Computed values

WMoSe3Te (P-6m2, #187); B3LYP; calculated widest gap near the Fermi level: 1.250 eV; calculated gap between filled and empty levels: 1.250 eV
TiSn3S7Se (R3m, #160); DFT-HSE06; calculated widest gap near the Fermi level: 1.217 eV; calculated gap between filled and empty levels: 1.217 eV
rhombohedral lithium metaniobate (R3c, #161); DFT-HSE06; calculated widest gap near the Fermi level: 5.032 eV; calculated gap between filled and empty levels: 5.032 eV [experimental value: band gap = 4.0 eV (trigonal)]
GeSi5 (P-6m2, #187), arsenic on the silicon site (site 2 of 5), site fraction 1/40; DFT-HSE06 (remark: doubtful); calculated widest gap near the Fermi level: 0.296 eV; net spin moment of the cell: 0.500 μB; largest spin moment on one atom: 0.005 μB